[PBEsol] H-terminated Si(110) (apart from the reaction site), band of the symmetric B-H stretch of BH2 bonded to two Ge (one mode per cell) at the reacting site after the step B2H6(g) → BH3* + BH3(g) (at two bonded surface atoms (bare Ge and bare Ge)), 1.3 nm² cell (remark: not checked against measurements; the product may have lower forms; rough, from few k-points): in-plane IR intensity per cell (x + y) = 2.0 km/mol
[RPBE//rev-vdW-DF2] CH/NiAl(100) adlayer system with Al termination, 1.0 nm² cell (remark: not checked against measurements): E_f per adsorbate at 1.0 nm⁻² (average, referenced to CH4(g) and H2(g)) = 0.89 eV, E_f per adsorbate at 4.0 nm⁻² (average, referenced to CH4(g) and H2(g)) = 1.22 eV, E_f per adsorbate at 8.0 nm⁻² (average, referenced to CH4(g) and H2(g)) = 1.53 eV, E_f per adsorbate at 9.0 nm⁻² (average, referenced to CH4(g) and H2(g)) = 1.59 eV, E_f per adsorbate at 10.0 nm⁻² (average, referenced to CH4(g) and H2(g)) = 1.84 eV, E_f per adsorbate at 12.1 nm⁻² (average, referenced to CH4(g) and H2(g)) = 2.20 eV
[PBEsol on r2SCAN+rVV10 geometries] free-standing (0001) film of 6 cation layers cut from hexagonal (P-3m1) La2O3, indexed on a 3.9 × 3.9 × 6.1 Å cell, 2×2 cell, bare, doped with 2 N for O and 1 O vacancy per 53 Å² cell, dopants in the outermost cation layer (remark: not checked against measurements): solution energy with NH3 consumed and H2O released = 3.368 eV per N, doping-induced shift of the dopant-side vacuum level relative to the far-side vacuum level = -0.25 eV
[LAK on r2SCAN geometries] low-density amorphous InGaZnO4 (5.24 g/cm³), O atom (neighbours Ga at 1.86 Å (which has 4 O), Ga at 1.87 Å (3 O), Ga at 2.04 Å (4 O); 2.04 Å from the defect) at an O vacancy holding one H (charge 0; as H on metal; the missing O was bonded to 2 Ga and 1 Zn; nearest metals Ga at 1.7 Å, Zn at 2.0 Å, Ga at 2.3 Å, Zn at 3.0 Å and Zn at 3.4 Å) (remark: a learned potential made the glass; it may ionize in a larger cell; this form is never the stable one in HSE06): N_s↑ − N_s↓ in the atom's PAW sphere = 0.006 electrons, l = 1 projected spin population in the atom's PAW augmentation sphere = 0.069 electrons
[r2SCAN] a-In-Ga-O (cation ratio In:Ga = 2:1), O atom (bonded to 3 Ga; 2.42 Å from the defect) at interstitial H (charge +1; as a hydroxyl; nearest metals Ga at 2.4 Å, In at 2.6 Å, Ga at 2.7 Å, In at 2.7 Å and Ga at 2.8 Å) (remark: not checked against measurements; a learned potential made the glass; without the cell's charged background, about 0.2 eV higher per unit of positive charge; with the core hole its sign may differ): initial-state O 1s binding energy relative to the average for oxygen in the defect-free film = -0.44 eV, initial-state O 1s core-level shift (CLS) from the same atom's binding energy in the pristine structure = 0.04 eV
[r2SCAN ΔSCF on r2SCAN+rVV10 geometries] hydroxylated monoclinic HfO2(-111), with 2.3 terminal OH and 2.3 bridging OH per nm², C atom (bonded to H and 2 C; one of 3 alike) of intact adsorbed pyridine, coverage 0.76 per nm² (remark: not checked against measurements): C 1s core-level shift with respect to C with H and 2 C neighbors in free pyridine, mean over 3 such atoms = -0.03 eV, initial-state part of the C 1s shift (relative to C bonded to H and 2 C in gaseous pyridine, a mean over 3 such atoms) = 1.07 eV, final-state (screening) part of the C 1s shift (relative to C bonded to H and 2 C in gaseous pyridine, a mean over 3 such atoms) = -1.10 eV
[r2SCAN ΔSCF on r2SCAN+rVV10 geometries] pristine AlN(10-10), C atom (in C4F3; bonded to F and C, and to N of the surface) of reacted hexafluorobutadiene (split into 3 × F (on Al) and C4F3 (on Al and N)), coverage 1.08 per nm² (remark: not checked against measurements; other products may be lower; less sure, as electrons probably drifted into a level that the hole pulls down): C 1s binding energy minus that of C bonded to 2 F and C in gaseous C4F6 = -2.79 eV, ΔBE_final-state(C 1s) vs. C bonded to 2 F and C in C4F6(g) = -1.76 eV
[BEEF-vdW on rev-vdW-DF2 geometries] Ag(111) (clean surface), ordered monolayer of the phosphonic acid C7H9O3P (R-PO(OH)2 → RPO3H* + ½ H2, R = benzyl) (remark: this kind of calculation missed its lab check): optimal packing density among 3.47, 3.97 and 4.63 (lowest energy per molecule) = 3.47 molecules/nm²
[LAK on r2SCAN geometries] amorphous form of In2O3, O atom (bonded to 4 In; 3.78 Å from the defect) at an O vacancy (charge 0; the missing O was bonded to 4 In; nearest metals In at 1.9 Å, In at 2.1 Å, In at 2.3 Å, In at 2.8 Å and In at 3.9 Å) (remark: such values missed their lab check; a learned potential made the glass; the structure isn't a minimum in HSE06; it may ionize in a larger cell): ¹⁷O quadrupolar coupling constant C_Q = -1.84 MHz
[r2SCAN+rVV10] CuCl in its bulk form (F-43m), etch reaction CuCl(s) + CF3COOH(g) → Cu(CF3COO)(g) + HCl(g): energy change of the overall reaction per etched atom = 3.27 eV
[ωB97M-V//ωB97X-D3(BJ)] gas-phase dissociation TaO(OH)(OtBu)2 → TaO(OH)(OtBu) + OtBu (remark: not checked against measurements): bond dissociation energy at 0 K = 5.18 eV
[HSE06-D3(BJ)//r2SCAN+rVV10] CoF2 (110), reaction CoCl2* → Co vacancy + CoCl2(g) at a top Co atom (originally bonded to 5 F), 1.25 nm² cell (remark: not checked against measurements; a structure isn't fully relaxed): E_des(etch product) = 3.88 eV